DFT results

Crystal & Space group & Case & Method & Remark & Result \\
\hline
Mo3Si & Pm-3n & Pt migration by the vacancy mechanism, on Mo's site, paired with a vacancy of Mo, rich limits set by the pure elements or spontaneous vacancies, ignoring other compounds & RPBE on r2SCAN geometries & the same calculation in r2SCAN missed its lab check; an upper bound; diffusion in real samples may be far faster & Ea for diffusion, equilibrium cv, Mo-rich 3.62 eV; Ea for diffusion, equilibrium cv, Si-rich 3.21 eV \\
alpha-Al2O3 & R-3c & Os_{Al}, ground-state structure at each charge state q & HSE06 hybrid DFT & not checked against measurements & ε(1+/0) − Ev 3.51 eV; linear pressure coefficient of ε(+1/0) − E_VBM 2 meV/GPa; pressure dependence of the (+1/0) level depth below EC, d(EC − ET)/dP 50 meV/GPa \\
baddeleyite-type HfO2 & - & V_{O}-Si_{Hf}, O site, CN = 3 (Hf), d_avg = 2.08 Å, M = 1 μB (q = +1), 0 μB (q = 0), metastable at q = +1 & r2SCAN meta-GGA & one charge is never the lowest (negative U); such values missed their lab check & lattice relaxation energy in charge state +1, starting from the relaxed structure of charge state 0 1.37 eV; Huang–Rhys factor for lattice relaxation after the charge-state change 0 → +1, evaluated in charge state +1 42; energy of the effective phonon mode at charge +1, 1D configuration coordinate for the +1/0 transition 29 meV; lattice relaxation energy in charge state 0, starting from the relaxed structure of charge state +1 1.35 eV; Huang–Rhys factor for lattice relaxation after the charge-state change +1 → 0, evaluated in charge state 0 36; energy of the effective phonon mode at charge 0, 1D configuration coordinate for the +1/0 transition 33 meV \\
AlN & P63mc & C interstitial at an a-type TED, Burgers vector 1/3⟨11-20⟩, line along [0001], glide plane (1-100), core structure: 4 ring, one defect per 10.0 Å of line & HSE06 on r2SCAN geometries & not checked against measurements & ε(+2/+1) − E_VBM in the bulk 2.06 eV; ε(+1/0) − E_VBM in the bulk 2.80 eV; ε(0/-1) − E_VBM in the bulk 3.63 eV; ε(-1/-2) − E_VBM in the bulk 4.20 eV \\
a-In-Zn-O (cation ratio In:Zn = 1:2) & - & Zn atom (with a share of the trapped electrons; neighbours O at 1.92 and 1.98 Å; nearest metal Zn at 2.40 Å; 2.07 Å from the defect) at an O vacancy holding one H (charge -1; as H on metal; the missing O was bonded to 1 In and 3 Zn; nearest metals Zn at 1.9 Å, Zn at 2.1 Å, In at 2.3 Å, Zn at 2.4 Å and Zn at 2.8 Å) & r2SCAN meta-GGA & not checked against measurements; a learned potential made the glass; it may ionize in a larger cell; metals trap two of the electrons, and in HSE06 such forms are almost never as stable as charge +1; without the cell's charged background, about 0.2 eV higher per unit of positive charge; with the core hole its sign may differ & Zn 1s binding energy shift without final-state effects, relative to the Zn average in the defect-free film 0.69 eV; ΔEB(Zn 1s, initial state) with respect to the same site in the defect-free cell 0.02 eV \\
Ge & Fd-3m & H interstitial at the 90° Shockley partial dislocation, Burgers vector 1/6⟨112⟩, line along ⟨110⟩, glide plane (111), core structure: glide set, with the single-period reconstruction, one defect per 16.1 Å of line & r2SCAN meta-GGA & this method missed its lab check in Si; the clean core has a lower form, which was corrected for & binding energy to the dislocation (positive = attractive) at a Fermi level 0.02 eV above the VBM 0.66 eV; binding energy to the dislocation (positive = attractive) at a Fermi level 0.25 eV above the VBM 1.12 eV \\
GaAlSb2 & P-4m2 & Ta_{i}, atomically ordered alloy & r2SCAN+rVV10 & - & nearest-neighbour distance dNN of Ta (neighbour: Ga), charge +2 2.74 Å; nearest-neighbour distance dNN of Ta (neighbour: Ga), charge +1 2.64 Å; nearest-neighbour distance dNN of Ta (neighbour: Ga), charge 0 2.60 Å \\
gas-phase dissociation Zr(SiMe3)(OMe)3 → Zr(SiMe3)(OMe)2 + OCH3 & - & - & PBE0-D3(BJ)//ωB97X-D3(BJ) & not checked against measurements & ΔE_diss(0 K) 5.02 eV \\